Simulation summary

zincblende Si0.5Ge0.5 in F-43m, complex formed by hydrogen in an interstitial position and a vacancy on the silicon sublattice (H_i–V_Si), ordered alloy phase, net charge -2, electron spin 1/2, defect symmetry ≈ Cs / HSE / total spin-up minus spin-down population of the Ge atoms 0.60 electrons / total spin-up minus spin-down population of the H atoms 0.03 electrons / total spin-up minus spin-down population of the Si atoms 0.36 electrons
diamond cubic Si, germanium in an interstitial position (Ge_i), charge state +1, total spin 1/2, approximate point group C3v / DD-PBE0 on HSE06 geometries (remark: this charge is never the stable one; probably depends on the cell's size) / total spin-up minus spin-down population of the Ge atoms 0.15 electrons / total spin-up minus spin-down population of the Si atoms 0.85 electrons